formula & space group & theory & volume [Å³ per atom] \\
\hline
IrNi & R$\bar{3}$m & DFT-r2SCAN & 12.7 \\
AlLa$_{2}$Sn$_{2}$ & Immm & DFT-r2SCAN & 28.9 \\
Cl$_{4}$F$_{2}$K$_{2}$Zr & C2/m & r2SCAN+rVV10 & 23.9 \\
Cr$_{8}$FeMn$_{3}$O$_{16}$ & Cm & r2SCAN+U & 10.7 \\
Ac4N2Te2Se & C2/m & r2SCAN+rVV10 & 30.0 \\
BiPd$_{14}$Zn & P4/mmm & DFT-r2SCAN & 15.4 \\
InMg$_{2}$NbRh$_{4}$ & P4/mmm & DFT-r2SCAN & 15.4 \\
NbNiCu & P6/mmm & DFT-r2SCAN & 13.2 \\